At the PET-OMAD-S (machine-learned potential) level, Pb_{In} (6-fold site) in In3Cs (F222) (1/18 substitution) shows a substitution energy of 0.19 eV. At the BEEF-vdW level, In substituting for Al in chalcopyrite AgAlSe2 (I-42d) (1 in 10) (remark: doubtful: it includes the strain energy of another functional's geometry) shows a substitution energy of 0.90 eV.